Calculated properties

DFT-r2SCAN run on bismuth sulfochloride [Pnma, no. 62] finished: hole mass in the heaviest direction = 2.78 mₑ, holes' distance to the next band at their edge = 0.05 eV, electrons' least distance to the next band, among the states near their edge = 0.00 eV, holes' least distance to the next band, among the states near their edge = 0.00 eV, limited density-of-states mass of the electrons in r2SCAN = 1.93 mₑ
DFT-r2SCAN run on intermetallic Zr4Ni4Pb3Bi [I-42m, no. 121] finished: energy of formation = -0.5 eV/atom